DFT results

According to ωB97M-V//PBE0-D3(BJ), the gas-phase reaction Mo(OEt)5 → Mo(OEt)4 + OEt (remark: not checked against measurements) has a reaction enthalpy for bond cleavage at 298 K of 290.6 kJ mol⁻¹, a Gibbs energy change on reaction at 298 K and 1 bar of 227 kJ mol⁻¹, a Gibbs energy change on reaction at 500 K and 1 bar of 183 kJ mol⁻¹ and a Gibbs energy change on reaction at 700 K and 1 bar of 139 kJ mol⁻¹. According to PBE0-D3(BJ), the gas-phase reaction Cu(acac)(C2Me2) → Cu(acac) + butyne (C2Me2: 2-butyne, acac: acetylacetonato, butyne: 2-butyne) (remark: this method missed its lab check) has a reaction enthalpy for bond cleavage at 298 K of 162.4 kJ mol⁻¹ and a reaction entropy change at 298 K, 1 bar of 164 J/(mol K). At the r²SCAN-D4//PBE0-D3(BJ) level, the gas-phase reaction PMe2(OMe) → PMe2 + OMe (remark: not checked against measurements) shows a reaction enthalpy for bond cleavage at 298 K of 320.7 kJ mol⁻¹. At the r²SCAN-D4//PBE0-D3(BJ) level, the gas-phase reaction Rh(MeCp)(C2H4)2 → Rh(MeCp)(C2H4) + C2H4 (remark: not checked against measurements) shows a reaction enthalpy for bond cleavage at 298 K of 176.6 kJ mol⁻¹.